DFT results

NiSi (nickel monosilicide) [#62], carbon-oxygen complex with each atom occupying its own nickel vacancy in an off-centre position, structure type: MnP, supercell size: 96 sites | DFT-r2SCAN (remark: the two sharing one site, which wasn't tried, may be lower) | d(C–O) in the lowest-energy structure found: 2.54 Å